EtSH adsorbed on Ge(100)-(2×1), with one SH and one H on each dimer, and every SH on the same side of the row, coverage 0.78 per nm², intact | r²SCAN+rVV10 | smallest interatomic distance between non-bonded adsorbate S and surface H atoms 2.80 Å